{"compound": "ligand-exchange equilibrium [WO₃(OH)]⁻ + C₄H₆O₆ ⇌ [WO₂(C₄H₄O₆)(OH)]⁻ + H₂O in water", "system": "ligand, in any protonation state: L-tartrate", "method": "PBE0-D3(BJ)/SMD//B3LYP-D4 with no outer waters", "remark": "not checked against measurements, and ωB97M-V/SMD's mean absolute error on binding constants is 8.1 log units", "log10 of the equilibrium constant at 25 °C": 5.7}
{"compound": "aqueous ligand exchange reaction [SiO₂F(OH)]²⁻ + HF → [SiO₂F₂]²⁻ + H₂O", "method": "ωB97M-V/SMD//B3LYP-D4 with no outer waters", "remark": "not checked against measurements, and ωB97M-V/SMD's mean absolute error on binding constants is 8.1 log units", "log10 of the equilibrium constant at 25 °C": 9.3, "standard Gibbs energy of reaction at 25 °C [kJ/mol]": -52.9}